Calculated properties

With r2SCAN, we obtain for La substituting for Sr in BaSr2O [Fd-3m] (1 in 16) (remark: doubtful: the moment doesn't fit the electron count, so bands are partly filled on this k-mesh) a total magnetization of the cell of 2.294 Bohr magnetons and a maximum local spin moment of 0.188 Bohr magnetons.